DFT results

r2SCAN run on Ti4N2PSb (No. 187), neutral Sb vacancy (VSb), supercell of 32 atoms finished: mean outward relaxation of the nearest neighbours around the defect = 0.003 Å, largest displacement of a host atom = 0.030 Å
r2SCAN run on Ca3PdGa3Ge2 (No. 157), neutral Pd-on-Ge antisite defect (PdGe), supercell of 54 atoms finished: mean outward relaxation of the nearest neighbours around the defect = -0.022 Å, largest displacement of a host atom = 0.072 Å
r2SCAN run on Ag3AuS2 (No. 15), neutral Ag vacancy (VAg) (12-fold site), supercell of 24 atoms finished: mean outward relaxation of the nearest neighbours around the defect = 0.001 Å, largest displacement of a host atom = 0.122 Å
r2SCAN+D3(BJ) run on Hf2SSe3 (P3m1), neutral S vacancy, 24-atom cell finished: mean outward relaxation of the nearest neighbours around the defect = 0.077 Å, largest displacement of a host atom = 0.078 Å